## TaMo3S7Se (P3m1)
r2SCAN+D3(BJ) results
formation enthalpy: -1.07 eV/atom

## Na3Ag3As2 (R-3m), +3.6% [1-100] uniaxial strain
DFT-r2SCAN results
volume per atom: 23.4 Å³ per atom

## Rb2AgCoCl6 (P-3m1)
DFT (LDA) results
formation enthalpy: -1.40 eV/atom

## RbKZnSe (F-43m)
DFT-HSE06 results
electron effective mass m*: 0.44 m0